With HLE17, we obtain for GaAlTe$_{3}$ [Cc, no. 9] a hole conductivity effective mass (directional harmonic mean) of 0.469 m_0.
With MVS, we obtain for RaCa$_{2}$As$_{2}$ [P$\bar{3}$m1, no. 164] (remark: doubtful) a hole conductivity effective mass (directional harmonic mean) of 0.820 m_0.
With PBEsol+D3, we obtain for CsLiPbSe$_{2}$ [C2/m, no. 12] a hole conductivity effective mass (directional harmonic mean) of 1.525 m_0.
With BLYP, we obtain for NaLiScSbS4 [P2/m] (remark: doubtful) a hole conductivity effective mass (directional harmonic mean) of 0.369 m_0.
With DFT (PBEsol), we obtain for Au$_{2}$CdO$_{4}$ [I4$_{1}$/a, no. 88] a hole conductivity effective mass (directional harmonic mean) of 2.303 m_0.
With DFT (PBEsol), we obtain for Mg$_{4}$SnSeS$_{2}$Te$_{2}$ [Pm, no. 6] a hole conductivity effective mass (directional harmonic mean) of 0.592 m_0, a median optical transition energy of 3.848 eV and a mixing energy relative to Mg$_{4}$SnS$_{3}$Te$_{2}$ and Mg$_{4}$SnSe$_{3}$Te$_{2}$ in the R3m structure of 1.551 meV/atom.
Calculations on YAgSe$_{2}$ [P$\bar{3}$m1, no. 164] with mBEEF yield a hole conductivity effective mass (directional harmonic mean) of 0.382 m_0.
Calculations on YInSe3 [P21/m] with r2SCAN meta-GGA yield a hole conductivity effective mass (directional harmonic mean) of 0.523 m_0.